a vacancy of N at the 180° domain wall on (21-30) in wurtzite AlN, an IDB* with a kink every 2½ cells, whose step moves those kinks, at +2% biaxial strain across the polar axis, charge +1, one defect per 82 Å² of wall by r2SCAN+rVV10 (remark: not checked against measurements) => barrier for the same area of wall without the defect 0.835 eV
oxidation of the Ge–Sn linkage in the GeSn model compound GeF₃–SnH₃ with AcOOH in H2O, multistep oxidation in 1 M etchant with 3 extra explicit solvent waters by ωB97M-V/SMD//B3LYP-D4 (remark: this method missed its lab check; the change with temperature is unreliable) => Gibbs energy barrier at 80 °C (largest rise from the reactants or any minimum reached first, even off the path) 88.1 kJ/mol, log10 of the Eyring rate per bond in s⁻¹ (80 °C, 1 mol/L of etchant) -0.2
amorphous WO₃ surface bearing 4.1 OH groups per square nanometer, a model of the native oxide on W metal, reaction [C2H3O2]* + Ru(EtCp)2 → EtCp* + [C2H3O2]Ru(EtCp) (Ru(EtCp)2 = bis(ethylcyclopentadienyl)ruthenium) at a full inhibitor layer of acetic acid (bound by AcOH + OH* → C2H3O2* + H2O; 3.4 per nm²), less one molecule per cell,, 1.46 nm² slab cell, gas phase at 10 Pa by transition-state theory on r2SCAN+rVV10 (remark: not checked against measurements; a higher saddle may lie on the way; an inhibitor lifts off the surface, over an unknown barrier; from a constrained structure, not a true saddle; its electronic state is in doubt; may be too low, as electrons probably enter the slab's coarsely sampled conduction band; one patch of a glass that a learned potential made; with estimated vibrations) => log10 of the prefactor of the reaction from the adsorbed state in s⁻¹ (250 °C) 13.2, log10 of the rate constant of the reaction from the adsorbed state in s⁻¹ (250 °C) -9.8
Mo(110)-(2×1) with 0.5 ML of O in threefold hollow sites, C atom (bonded to O and 2 C) of intact adsorbed acetone, 0.89 nm⁻² coverage by PBEsol ΔSCF on r2SCAN+rVV10 geometries (remark: not checked against measurements) => core-level C 1s binding-energy shift (relative to C bonded to O and 2 C in gaseous acetone, after adding the adsorbate-free surface's work function) -2.89 eV
decomposition of surface-bound (CH₃)₃CNH₂ to surface-bound CH₃C(CH₂)(CH₃)NH₂ and H on Rh(111) with 7.9 coadsorbed NH per nm², A = 1.01 nm² by r2SCAN+rVV10//rev-vdW-DF2 (remark: the same calculation in rev-vdW-DF2 missed its lab check on clean surfaces' barriers; the layer rearranges into a higher form than its reference, and a lower one may exist; the slab's lower magnetic state isn't used; it binds differently on the clean surface) => energy of the transition state less that on the clean surface, both relative to the gas 1.78 eV
the gas-phase dissociation InCl3(AsH3)⁺ (in loosely held pieces) → InCl3 + AsH3⁺ by ωB97M-V//ωB97X-D3(BJ) (remark: not checked against measurements; DFT may falsely share the charge between the ion's pieces) => dissociation energy at 0 K 0.75 eV
CH2CCCHCHC adsorbed on Ni/Si-terminated NiSi(111) by r2SCAN+rVV10//rev-vdW-DF2 (remark: the same calculation in rev-vdW-DF2 missed its lab check) => formation energy (against CH4(g) and H2(g)) 7.81 eV
α-quartz silicon dioxide in P3₂21, N_O center, charge 0, spin 1/2, about C1 symmetry, nucleus: N with 2 Si at 1.70 to 1.71 Å, part of the defect and with the most spin by HSE => principal ¹⁴N hyperfine value (smallest in size) -16.2 MHz, principal ¹⁴N hyperfine value (middle in size) -17.1 MHz, principal ¹⁴N hyperfine value (largest in size) 103 MHz, core-polarization part of the isotropic ¹⁴N hyperfine coupling -39.0 MHz